Computed values

| Compound | Symmetry | Case | Functional | Remark | Result |
|---|---|---|---|---|---|
| SiGe7 | P-4m2, No. 115 | under uniaxial strain of -3% in the [110] direction | r2SCAN meta-GGA | - | total energy per atom referenced to zero strain 6.808 meV/atom; uniaxial normal stress (compression negative) -3.169 GPa |
| ScHfMo4 | F-43m, No. 216 | under 5 GPa | HISS | - | lowest zone-centre optic mode frequency (negative when imaginary) 152.3 cm^-1 |
| In7P5As2 | R3m, No. 160 | - | r2SCAN meta-GGA | without LO-TO splitting | highest optical phonon frequency at Γ 332 cm^-1 |
| TiVGe | I4/mmm, No. 139 | - | WC | doubtful: it includes the strain energy of another functional's geometry | formation enthalpy -0.6 eV/atom |
| Ir3Ni2 | C2/m | - | HISS | - | theoretical band-gap energy 0.0 eV |
| LuMnNiGe2 | I-4m2, No. 119 | - | DFT (PBEsol) | - | ρ_calc 9.373 g/cm3; average nearest-neighbour interatomic distance 2.477 Å; mean bond length at the Mn site for 4-fold coordination 2.346 Å; mean bond length at the Ni site for 4-fold coordination 2.346 Å |
| FrNa2AsS4 | I-42m, No. 121 | (100) plane strained biaxially by +1.5% | PET-MAD-S 1.6 (machine-learned potential) | - | mean atomic volume 30 Å3/atom |
| HfScAu8Zn2 | P-1 | - | PET-OMat-S (machine-learned potential) | - | formation enthalpy -0.4 eV/atom |
| Mo2Ru4CuAl | R-3m, No. 166 | - | BEEF-vdW | - | mean atomic volume 14 Å3/atom |
| Sr2PdO4 | Cmmm | - | DFT (PBEsol) | - | formation enthalpy -1.9 eV/atom |
| Cd2Hg5Te7 | R3m, No. 160 | - | DFT (PBEsol) | - | formation enthalpy -0.2 eV/atom |
| arsenopyrite-type iridium dinitride | - | (010) plane strained biaxially by +2.4% | r2SCAN meta-GGA | - | theoretical band-gap energy 0.3 eV |